Cl-covered monoclinic HfO2(-111) with 2.3 terminal (on-top) and 6.9 bridging Cl per nm², recoil ejection of HfCl from the surface, outward normal kick, whole HfCl moiety with shared ligands, anchored by 6 Hf-O, 1 Hf-Cl and 1 Cl-Hf bonds, Hf 2.88 Å below the highest atom, 1.31 nm² cell, 0 K by RPBE on r2SCAN geometries (remark: not checked against measurements) -> unrelaxed removal energy of neutral HfCl (all atoms fixed) 17.59 eV